First-principles data

formula	theory	remark	result
rhombohedral PtCoO2 (0001) on orthorhombic SrCaGe (001)	r2SCAN+rVV10	this method failed a lab check: work of separation	work of separation 3.89 J/m^2
W (110) [Im-3m] on trigonal PdTe2 (0001)	r2SCAN+rVV10	-	work of separation 2.45 J/m^2; minimum interfacial distance 2.67 Å; contact potential Vc 0.09 eV
cubic Pt (111) on hexagonal MgTe (11-20)	r2SCAN+rVV10	this method failed a lab check: work of separation	work of separation 1.66 J/m^2
rhombohedral B13C2 (01-12) on cubic CrN (100)	r2SCAN+rVV10	this method failed a lab check: work of separation	work of separation 2.54 J/m^2